Simulation summary

| Formula | Space group | System | Theory | Surface energy per unit area [J m-2] |
|---|---|---|---|---|
| Y10Ga3Bi3 | P-62m | (11-22) surface | r2SCAN | 0.99 |